ordered BaS0.5Se0.5 (R-3m, No. 166) by PET-OMAD-S (machine-learned potential) => stiffness matrix element C44 31.32 GPa, Voigt-Reuss-Hill Poisson ratio ν_VRH 0.271, longitudinal sound velocity v_l (polycrystalline) 3.834 km/s, transverse acoustic velocity v_T in polycrystalline form 2.149 km/s, Θ_D (elastic) 220.7 K
YMn2Ga2C (P4/mmm, No. 123), -2% uniaxial strain parallel to [100] by LDA => computed band gap 0.00 eV
CaLa2CoNi (Pm, No. 6) by PBEsol => computed band gap 0.00 eV
BeZn3SeTe3 (Pmm2) by PBEsol => static relative permittivity 10.9
Be5Hf (P6/mmm, No. 191) by PET-OMAD-S (machine-learned potential) => average volume per atom 10.1 Å³/atom
2H-TaS2 (P63/mmc), +1.5% uniaxial strain along [1-100] by HSEsol+SOC => electronic density of states near the Fermi level (within about 0.2 eV) 0.528 states/eV per atom
TiTaWPt (F-43m, No. 216) by PET-MAD-S 1.6 (machine-learned potential) => E_form -0.41 eV per atom
Mg3Au4Sn (Im-3m, No. 229) by HSE06 => electronic density of states near the Fermi level (within about 0.2 eV) 0.237 states/eV per atom
CsRbLi2Zn2O4 (C222) by r²SCAN+D3(BJ)-ATM => softest optical mode frequency at q = 0 (negative if unstable) 54.05 cm⁻¹, ε_∞ (isotropic average) 3.424, mean long-wavelength refractive index 1.851
Sr4N2HBr (R-3m, No. 166) by optB88-vdW => modulus of rigidity (Hill average) 30.61 GPa, VRH-averaged elastic modulus E 74.97 GPa, stiffness matrix element C11 99.27 GPa, stiffness matrix element C12 29.13 GPa, stiffness matrix element C13 21.73 GPa
Cs2CaH2F2 (I4/mmm, No. 139), at p = 2 GPa by PBE0+SOC => average volume per atom 21.3 Å³/atom
YTiMoIr2 (I-4m2) by MS-B86bl => E_form -0.58 eV per atom
Tl2HgSiSe4 (I-42m, No. 121), +3.6% shear deformation between [110] and [001] by PBEsol => computed lowest direct bandgap 0.639 eV
ordered W0.5Mo0.5Ru (Pmmm, No. 47), cell parameters taken from WMoPt2 by PET-OMAD-S (machine-learned potential) => softest optical mode frequency at q = 0 (negative if unstable) -31.76 cm⁻¹
YCu4Zn2 (I4/mmm, No. 139), +1.5% equibiaxial strain in (001) by HSE06 => softest optical mode frequency at q = 0 (negative if unstable) 92.23 cm⁻¹
MgYCuGa (F-43m, No. 216) by PBEsol => computed band gap 0.00 eV